First-principles data

InSnI3 [R-3], (0001) surface, 7.8 Å film / DFT-LDA / electron affinity: 3.3 eV
monoclinic ZrHf4S8Te2 [C2/m], 2D sheet, 1 layer / rVV10 / electron affinity: 5.1 eV
orthorhombic Zn3Cd2S2Se3 [Imm2], (100) facet, 6.0 Å film / DFT-LDA / electron affinity: 4.2 eV
monoclinic Cd2Cs2OSe2 [C2/m], (010) facet, 6.5 Å film / HSE06 hybrid DFT / electron affinity: 2.4 eV
CaAlAsO [P63mc], (11-20) surface, 7.8 Å film / r2SCAN+D3(BJ) / electron affinity: 2.2 eV
rhombohedral Cu2MgSe2 [R-3m], (11-20) facet, 15.7 Å film / GGA-PBEsol / electron affinity: 4.3 eV
VPt2S3Se3 [Cm], sheet, 1 layer / HSE06+D3(BJ) (remark: doubtful: this k-mesh is coarse for a metal) / electron affinity: 4.7 eV
Cs2LiCrBr6 [P-3m1], (11-20) surface, 11.2 Å film / HSE06 hybrid DFT / electron affinity: 4.3 eV